β-gallium oxide (space group C2/m), V_Ga-N_O associate, charge state +4, 4-fold coordinated Ga site and 4-fold coordinated O site, C1 symmetry but close to Cs by PBEsol at r2SCAN's lattice -> mean distance from N to 3 O neighbours (for the defect's N) 1.260 Å
model 2 of the SiO₂/Si(001) interface, Si atom (bonded to 3 O at 1.61 to 1.63 Å and 1 Si at 2.33 Å; 3.1 Å from the defect's centre; 0.6 Å into the amorphous SiO2 from the interface) at a Si dangling bond (backed by three O) (charge 0; spin moment 1 μB; 2.6 Å into the amorphous SiO2 from the interface) in a stack by PBEsol ΔSCF on HSE06 geometries (remark: atoms' shifts narrowly missed their lab check; one small model of the interface; the mean of any spin-split line; the frozen core made Si's shifts 12% too large in test molecules) -> core-level Si 2p binding-energy shift (relative to the same atom without the defect) 0.00 eV